We ran rev-vdW-DF2 on subsurface interstitial N under the Si-terminated ZrSi2(021) surface (axes c < a < b, the most weakly bound atom of an adsorbed layer of 9.8 N atoms/nm² (6 per cell), with the others left on the surface, most stable site up to 2.58 Å deep) (remark: the layer reconstructs the surface, and other reconstructions may be lower; metastable, as a structure with one of the layer's atoms under the surface lies lower) and found that its vibrational frequency of N in the fixed host (lowest of three modes) is 376 cm⁻¹, its vibrational frequency of N in the fixed host (middle of three modes) is 463 cm⁻¹ and its vibrational frequency of N in the fixed host (highest of three modes) is 627 cm⁻¹.

When interstitial N in the subsurface region of the Mo/Si-terminated tetragonal MoSi2(110) surface (most favorable subsurface site in the top 2.15 Å for the most weakly adsorbed atom at a coverage of 5.6 N atoms per nm² (3 per supercell), the rest left on the surface) is calculated with rev-vdW-DF2 (remark: metastable, as a structure with another adatom moved lies lower), the vibrational frequency of N in the fixed host (lowest of three modes) is 397 cm⁻¹, the vibrational frequency of N in the fixed host (middle of three modes) is 455 cm⁻¹ and the vibrational frequency of N in the fixed host (highest of three modes) is 628 cm⁻¹.

When subsurface interstitial N under the Cu(100) surface (the most weakly bound atom of an adsorbed layer of 5.1 N atoms/nm² (3 per cell), with the others left on the surface, most stable site up to 2.15 Å deep) is calculated with rev-vdW-DF2, the vibrational frequency of N in the fixed host (lowest of three modes) is 362 cm⁻¹, the vibrational frequency of N in the fixed host (middle of three modes) is 445 cm⁻¹ and the vibrational frequency of N in the fixed host (highest of three modes) is 608 cm⁻¹.

When the TS for inward diffusion of N at Pt(111) (Γ_N = 10.6 nm⁻² (5 atoms per cell), only the most weakly bound adatom displaced, between the most stable site 0–2.15 Å deep and the most stable site 2.15–4.3 Å deep) is calculated with rev-vdW-DF2, the vibrational frequency of N in the fixed host (lower of two modes across the path) is 426 cm⁻¹ and the vibrational frequency of N in the fixed host (higher of two modes across the path) is 548 cm⁻¹.

We ran rev-vdW-DF2 on the saddle-point geometry for N migrating into the stepped Ru(10-15) surface (4.9 at./nm² of adsorbed N (5 per simulation cell), path linking the weakest-bound atom's most stable surface and subsurface (to 2.15 Å depth) sites, others as surface spectators) and found that its vibrational frequency of N in the fixed host (lower of two modes across the path) is 410 cm⁻¹ and its vibrational frequency of N in the fixed host (higher of two modes across the path) is 775 cm⁻¹.

When the transition state for diffusion of N into the stepped Rh(211) surface (1.4 N atoms/nm², between its most stable site up to 2.15 Å deep and that 2.15 to 4.3 Å deep) is calculated with rev-vdW-DF2, the vibrational frequency of N in the fixed host (lower of two modes across the path) is 625 cm⁻¹ and the vibrational frequency of N in the fixed host (higher of two modes across the path) is 750 cm⁻¹.